{"compound": "HfCuSn", "space_group": "P6₃mc, hexagonal", "system": "-1% axial strain in the [11̄00] direction", "method": "DFT-LDA", "electronic DOS in a window of about ±0.2 eV centered on the Fermi energy [states/eV per atom]": 0.400}
{"compound": "Mg₃Cu₂In", "space_group": "P4/mmm, tetragonal", "method": "DFT (PBEsol)", "electronic DOS in a window of about ±0.2 eV centered on the Fermi energy [states/eV per atom]": 0.301}
{"compound": "TiFeCoIn", "space_group": "F4̄3m, cubic", "method": "WC", "electronic DOS in a window of about ±0.2 eV centered on the Fermi energy [states/eV per atom]": 0.330, "Fermi-surface average of v_F [10⁵ m/s]": 2.085}
{"compound": "Au₆In", "space_group": "P4/mmm, tetragonal", "method": "SOGGA", "electronic DOS in a window of about ±0.2 eV centered on the Fermi energy [states/eV per atom]": 0.310}